Simulation summary

1. α-cristobalite SiO2(101) with 4.9 single silanols per nm², Co atom (in CoHS; bonded to S, and to 2 O of the surface) of the adsorbed product of the step O-Co(C5H5)* + H2S → O-Co(SH)* + CpH (earlier: CoCp2 binds at O-H and loses Cp as CpH), coverage 0.61 per nm²: r2SCAN ΔSCF on r2SCAN+rVV10 geometries (remark: not checked against measurements; the product may have lower forms; about the mean of a spin-split line; functionals disagree widely; less sure for a transition metal in a compound) initial-state part of the Co 2p3/2 shift (relative to Co bonded to 7 C in gaseous CoCp(CO)2) 0.39 eV